Calculated properties

GGA-PBEsol predicts that perovskite NaTaO3 ((001) film at -3% biaxial strain, space group Pna21, pseudocubic axes a ≤ b) (remark: not checked against measurements) has a polar displacement parallel to a averaged over tantalum sites of 0.000 Å, an average polar displacement of Ta along b of 0.000 Å and an average Ta polar off-centering along c of 0.083 Å.